{"compound": "ZrTiC", "space_group": "#12", "system": "(100)-oriented surface", "method": "r2SCAN", "adsorption energy of F by r2SCAN [eV]": -3.262}
{"compound": "Zr6N5", "space_group": "C2/m", "method": "r2SCAN", "adsorption energy of F by r2SCAN [eV]": -2.17}
{"compound": "L12 PtCu3", "system": "(111)-oriented surface", "method": "r2SCAN", "adsorption energy of F by r2SCAN [eV]": -0.375}
{"compound": "Mn3Al10", "space_group": "#194", "system": "(0001)-oriented surface", "method": "r2SCAN", "adsorption energy of F by r2SCAN [eV]": -2.121}
{"compound": "Dy3Fe2Si3", "space_group": "#63", "system": "(010)-oriented surface", "method": "r2SCAN", "adsorption energy of F by r2SCAN [eV]": -2.671}
{"compound": "TiGaSi", "space_group": "#63", "system": "(010)-oriented surface", "method": "r2SCAN", "adsorption energy of F by r2SCAN [eV]": -2.02}
{"compound": "CoIr3", "space_group": "#139", "system": "(112)-oriented surface", "method": "r2SCAN", "adsorption energy of F by r2SCAN [eV]": 0.098}
{"compound": "Zr3CoGa3", "space_group": "C2/m", "system": "(20-1) surface", "method": "r2SCAN", "adsorption energy of F by r2SCAN [eV]": -2.204}
{"compound": "TiNb4C4", "space_group": "C2/m", "system": "(31-2) surface, slab: large", "method": "r2SCAN", "adsorption energy of F by r2SCAN [eV]": -1.585}
{"compound": "PrZrN2", "space_group": "R-3m", "system": "(10-14) surface", "method": "r2SCAN", "adsorption energy of F by r2SCAN [eV]": -2.613}
{"compound": "Zr5Sn4", "space_group": "P63/mcm", "system": "(10-10) surface", "method": "r2SCAN", "adsorption energy of F by r2SCAN [eV]": -2.864}
{"compound": "Zr2ReIn", "space_group": "#225", "system": "slab: large", "method": "r2SCAN", "adsorption energy of F by r2SCAN [eV]": -2.413}
{"compound": "TiGe", "space_group": "#62", "system": "(001)-oriented surface, slab: large", "method": "r2SCAN", "adsorption energy of F by r2SCAN [eV]": -1.90}
{"compound": "ZrTa3B4", "space_group": "#25", "system": "(001)-oriented surface", "method": "r2SCAN", "adsorption energy of F by r2SCAN [eV]": -2.596}
{"compound": "Hf2AlGe3", "space_group": "#38", "system": "(001)-oriented surface", "method": "r2SCAN", "adsorption energy of F by r2SCAN [eV]": -1.335}
{"compound": "PuMnAl2", "space_group": "#63", "system": "(100)-oriented surface, slab: large", "method": "r2SCAN", "adsorption energy of F by r2SCAN [eV]": -2.436}